Task: estimate the r2SCAN result for InP:Mg (N_Mg = 10^16.3 cm⁻³, T_growth = 735 °C, anion share = 1).
Answer: log10 of the hole concentration in cm⁻³ 16.29, log10 of the number of compensating elementary charges per cm³ 13.81 and dopant supersaturation -0.198 eV